transition-state theory on r2SCAN+rVV10 (no better than guessing on published processes) predicts that the initial uptake of tricarbonyl(trimethylenemethane)ruthenium after the inhibitor butanethiol (100 Pa; a full layer wherever it stays) on Cu₂O(100) at a bridging OH coverage of 5.6 nm⁻² (a proxy for the native oxide on Cu) versus amorphous SiO₂ at a surface OH coverage of 4.1 nm⁻² (precursor pressure of 10 Pa) (remark: this method missed its lab check on sticking probabilities; first steps on ideal surfaces, not a film's selectivity; one patch of a glass that a learned potential made; the limits are for a further step that takes 1 s or no time; the reference surface relaxed to a lower form; the slab has a lower form; this approach missed its lab check on selectivity; uptake on oxidised Cu may be too low) has a lower bound on log10 of the oxidized Cu:SiO₂ uptake-rate ratio at 250 °C of -52.3, a lower bound on log10 of the oxidized Cu:SiO₂ uptake-rate ratio at 350 °C of -43.7, an upper limit of log10 of the uptake rate on oxidised Cu over that on SiO₂ at 250 °C of -50.8 and an upper limit of log10 of the uptake rate on oxidised Cu over that on SiO₂ at 350 °C of -40.5.